With r2SCAN+rVV10, we obtain for a surface N atom (bonded to H and Si, and to B of the adsorbate; donating an H bond to N; level with the adsorbate-free surface's top heavy atom) beside the adsorbed product of the step N-H* + BCl3 → N-BCl2* + HCl on β-Si3N4(0001) (6.0 NH2/nm², 6.0 NH/nm²) (coverage 0.67 per nm²) (remark: the product may have lower forms) a bond length d(N-H) of 1.03 Å, a bond length d(N-Si) of 1.75 Å, a N–B(ads) bond length of 1.38 Å and a H···N distance as donor D in D–H···N of 1.83 Å. Calculations on an N atom (in C8H22HfN3; bonded to 2 H and Hf; accepting an H bond from O) of the adsorbed product of the step O-Hf(NEt2)3* + NH3 → O-Hf(NH2)(NEt2)2* + HNEt2 (earlier: Hf(NEt2)4 binds at O-H and loses NEt2 as HNEt2) on SiO2(101) (α-cristobalite, single SiOH: 4.9 nm⁻²) (coverage 0.61 per nm²) with r2SCAN+rVV10 (remark: the product may have lower forms) yield a bond length d(N-H) of 1.01 Å, a bond length d(N-Hf) of 2.10 Å, an accepted H-bond length (H···acceptor, O donor) of 1.68 Å and a vertical distance above the highest heavy atom of the adsorbate-free surface of 1.5 Å.